Simulation summary

AlCs3In2Te6 (I4/mcm, #140) by r2SCAN+rVV10 → formation enthalpy -0.94 eV per atom
Ru4S7Se (Pm, #6) by r2SCAN → calculated band-gap energy 0.76 eV
GaSi4H3Se (P21/m) by r2SCAN → volume per atom 23.9 Å3/atom
chalcopyrite BCuTe2, H(i) by a hydrogen-like model (on r2SCAN's band mass) (remark: a hydrogen-like estimate) → acceptor ionization energy 0.03 eV, deepest defect level measured from the nearest band edge 0.03 eV